Computed values

In4GeP2Te in I-42m, #121
functional: r²SCAN
hole effective mass (harmonic mean over directions): 0.074 m_e
modulus of rigidity (Hill average): 26.55 GPa
Hill-averaged Young's modulus: 68.44 GPa
elastic modulus C11: 77.16 GPa
elastic modulus C12: 43.07 GPa

In4SiS4 in Cc, #9, +2% strain along [010], no Poisson relaxation
functional: PBEsol
hole effective mass (harmonic mean over directions): 0.296 m_e
strain energy: 1.121 meV atom⁻¹
applied uniaxial stress (σ > 0 for tension): 0.791 GPa